First-principles data

L12 Pt3In in #221, Y incorporated on the In sublattice, 1 of 8 replaced by r²SCAN (remark: doubtful) => substitution energy -2.56 eV
TaWN in P31m, C substituting for N (site 2 of 2), 1 in 9 by r²SCAN => unit cell dimension a 5.212 Å, cell length c 4.903 Å, average nearest-neighbor distance at the 6-coordinate dopant site 2.093 Å, lattice volume change on a per-atom basis 0.285 %
ordered Hg0.75Zn0.25Te in #160, (11-20)-oriented surface, 4.5 Å thick by HSE (remark: doubtful: it includes the strain energy of another functional's geometry) => specific surface energy 0.10 J m⁻²
Y3Pt2Ni in P21/m, (100) surface, 10.9 Å film by HISS (remark: doubtful: it includes the strain energy of another functional's geometry) => specific surface energy 1.14 J m⁻²
Mg4CdHg5S2Se8 in #6 by PET-MAD-S 1.6 (machine-learned potential) => Γ-point frequency of the computational cell's topmost phonon branch 317.8 cm^-1, energy of mixing ΔE_mix (reference states: Mg2Cd3SSe4 and Mg2Hg3SSe4, both in space group R3m) 1.352 meV atom⁻¹
TaNb2WP4 in #25, Hf incorporated on the Nb sublattice (site 2 of 2), 1 of 8 replaced by HSE => substitution energy -0.25 eV
ScZr2N3, (10-10) film, about 11 Å thick ({211} on the underlying cubic axes), with O for the outermost N by LDA => density of states N(E) averaged over approximately EF ± 0.2 eV 0.366 states/eV per atom
CsK2Cl3 in #71, (010)-oriented surface, 9.8 Å thick by HSE => computed energy gap 5.91 eV
ZnBi2F8 in #12, (010)-oriented surface, 11.0 Å thick by r²SCAN => conduction band minimum below the vacuum level 2.93 eV
Sc2AlSi2 in #71, neutral vacancy on the Al sublattice, calculated in a cell of 40 atoms by optB88-vdW => density of states N(E) averaged over approximately EF ± 0.4 eV 0.522 states/eV per atom
Ca4AlGa3O10 in #5 by r²SCAN => average distance from Ga to its 4 nearest neighbors 1.890 Å, average distance from Al to its 4 nearest neighbors 1.884 Å
Y4S3O4 in #38, neutral vacancy on the Y sublattice (site 2 of 3), calculated in a cell of 33 atoms by HSE => computed largest energy gap near the Fermi level 1.520 eV, computed energy separation between the highest filled and lowest empty states 0.582 eV, net spin magnetization integrated over the cell 1 μB, highest spin moment of any atom 0.175 μB
Rb2CoI4 in P21/m, neutral I interstitial, 28-atom cell by r²SCAN => computed largest energy gap near the Fermi level 0.768 eV, computed energy separation between the highest filled and lowest empty states 0.768 eV
Li2HgSiSe4 in I-42m, neutral Hg-on-Si antisite, 32-atom cell, from the pure elements by HSE (remark: doubtful: it includes the strain energy of another functional's geometry) => formation energy 3.86 eV
Sr2MgAg in Fm-3m, La substituting for Sr, 1 in 16 by rMS-RPBEl => density of states N(E) averaged over approximately EF ± 0.4 eV 0.832 states/eV per atom
GaAl4As3Sb2 in #119, neutral antisite Sb on the Al sublattice (site 2 of 2), calculated in a cell of 30 atoms by HSE => average outward relaxation of the first-neighbor shell around the defect 0.251 Å, maximum host-atom displacement 0.347 Å
MgPtIn in #107 by MACE-MPA-0 (machine-learned potential) (remark: without LO-TO splitting) => highest optical phonon frequency at Γ 269 cm^-1
CsYCdBr6 in P312 by r²SCAN => CBM effective mass 0.72 m0
NbRuGe in #187, (11-20)-oriented surface, 10.6 Å thick by HSE => computed energy gap 0.00 eV
A15 V3Ge in Pm-3n, Re substituting for Ge, 1 in 8 by LDA (remark: doubtful: it includes the strain energy of another functional's geometry) => substitution energy 0.45 eV
NbNiSi2 in #129 by GGA-PBEsol => density of states N(E) averaged over approximately EF ± 0.4 eV 0.583 states/eV per atom, spin polarization near EF -3.12 %, highest spin moment of any atom 0.138 μB
TiAl2Cl8 in C2/c, neutral Ti vacancy, 44-atom cell by rVV10 => computed largest energy gap near the Fermi level 1.380 eV, computed energy separation between the highest filled and lowest empty states 0.044 eV
ZnMoF6 in R-3, (11-20) surface, 13.0 Å film by r²SCAN => specific surface energy 0.62 J m⁻²
YAu2 in #139, In incorporated on the Au sublattice, 1 of 18 replaced by mBEEF => density of states N(E) averaged over approximately EF ± 0.4 eV 0.334 states/eV per atom
Pt2Au19Cu14 in #148, two solute atoms far from each other by GGA-PBEsol => density of states N(E) averaged over approximately EF ± 0.4 eV 0.315 states/eV per atom
Al8NP7 in #115, neutral vacancy on the N sublattice, calculated in a cell of 64 atoms by WC (remark: doubtful) => net spin magnetization integrated over the cell 0.496 μB, highest spin moment of any atom 0.048 μB
KIrSe2 in #166, (11-20)-oriented surface, 9.7 Å thick by N12-SX => E_vac − E_VBM 3.77 eV
rutile MoO2 in #136, (101)-oriented surface, 5.2 Å thick by vdW-DF2 => electron work function 5.03 eV [experiment: MoO2 (P21/c): work function 5.9 eV (photoemission spectroscopy)]
In5NAs2Sb2 in #8 by HSE => density of states N(E) averaged over approximately EF ± 0.4 eV 0.080 states/eV per atom
SrLa2ZrO6 in R3, N substituting for O (next to 1 Zr), 16.7% N by HSE => computed largest energy gap near the Fermi level 2.512 eV, computed energy separation between the highest filled and lowest empty states 1.979 eV, net spin magnetization integrated over the cell 1 μB, highest spin moment of any atom 0.737 μB
Ca3Hg2As3P in #8 by r²SCAN => density of states N(E) averaged over approximately EF ± 0.4 eV 0.087 states/eV per atom, energy of mixing ΔE_mix (reference states: Ca3Hg2As4 and Ca3Hg2P4, both in space group C2/m) 7.342 meV atom⁻¹
Y2AuZn in #123, neutral antisite Y on the Zn sublattice, calculated in a cell of 32 atoms by GGA-PBEsol => density of states N(E) averaged over approximately EF ± 0.4 eV 0.906 states/eV per atom